| Formula | Case | Method | Remark | Result |
|---|---|---|---|---|
| bare ($\bar{1}$11) surface of the monoclinic polymorph of HfO$_2$ | ordered monolayer of the sulfonic acid C8H18O3S (R-SO3H → RSO3* + H*, R = octyl, H* on a surface anion), grafting density 2.29 molecules/nm², 1 per simulation cell | rev-vdW-DF2 | not checked against measurements | energy change per molecule on reaction of the gas with the uncoated surface (negative if energy is released) -3.71 eV; areal reaction energy ΔE/A (uncoated surface and gas as reference, ΔE < 0 favorable) -8.5 eV/nm² |
| Hf(OEt)4 adsorbed on Si(100)-(2×1), with one Cl on each dimer atom | coverage 0.42 per nm², reacted: HfC8H20O4Cl2 (with Cl2 from the surface, on Si) | ωB97M-V//r2SCAN+rVV10 | not checked against measurements; counts from the monomer, though the vapour can be largely dimers; other products may be lower | energy change on reactive adsorption of the gas-phase molecule (negative if exothermic) -1.77 eV |